{"formula": "barium iridium oxide (Ba3Ir2O9)", "sg": "R-3c", "xc": "r2SCAN meta-GGA", "remark": "not an altermagnet", "degree of spin polarisation of a current flowing in the best direction [%]": 0.00, "maximum altermagnetic spin splitting [eV]": 0.00, "mean altermagnetic band splitting [eV]": 0.000}
{"formula": "manganese tin oxide (MnSnO4)", "sg": "P21/c", "xc": "r2SCAN+U", "degree of spin polarisation of a current flowing in the best direction [%]": 0.00, "maximum altermagnetic spin splitting [eV]": 0.00, "mean altermagnetic band splitting [eV]": 0.000, "altermagnetic (AM) stabilisation energy ΔE = min(E_non-AM) − min(EAM) [meV per magnetic atom]": -3.9}
{"formula": "TiFeO3F", "sg": "P21", "xc": "r2SCAN+U", "remark": "not an altermagnet, but too close in energy to one to be ranked", "degree of spin polarisation of a current flowing in the best direction [%]": 0.00, "maximum altermagnetic spin splitting [eV]": 0.00, "mean altermagnetic band splitting [eV]": 0.000}
{"formula": "calcium iridium oxide (Ca3IrO6)", "sg": "R-3", "xc": "r2SCAN meta-GGA", "remark": "not an altermagnet", "degree of spin polarisation of a current flowing in the best direction [%]": 0.00, "maximum altermagnetic spin splitting [eV]": 0.00, "mean altermagnetic band splitting [eV]": 0.000}
{"formula": "V2NbCrLi2O8", "sg": "C2/c", "xc": "r2SCAN+U", "remark": "not an altermagnet, but too close in energy to one to be ranked", "degree of spin polarisation of a current flowing in the best direction [%]": 0.00, "maximum altermagnetic spin splitting [eV]": 0.00, "mean altermagnetic band splitting [eV]": 0.000}
{"formula": "CuO", "sg": "P42/m", "xc": "r2SCAN meta-GGA", "degree of spin polarisation of a current flowing in the best direction [%]": 0.00, "maximum altermagnetic spin splitting [eV]": 0.00, "mean altermagnetic band splitting [eV]": 0.000, "altermagnetic (AM) stabilisation energy ΔE = min(E_non-AM) − min(EAM) [meV per magnetic atom]": -24.9}
{"formula": "NaLi2NiCO7P", "sg": "P21", "xc": "r2SCAN+U", "remark": "not an altermagnet", "degree of spin polarisation of a current flowing in the best direction [%]": 0.00, "maximum altermagnetic spin splitting [eV]": 0.00, "mean altermagnetic band splitting [eV]": 0.000}
{"formula": "FeSnN2", "sg": "Pna21", "xc": "r2SCAN meta-GGA", "degree of spin polarisation of a current flowing in the best direction [%]": 6, "maximum altermagnetic spin splitting [eV]": 0.16, "mean altermagnetic band splitting [eV]": 0.017, "altermagnetic (AM) stabilisation energy ΔE = min(E_non-AM) − min(EAM) [meV per magnetic atom]": 17.9}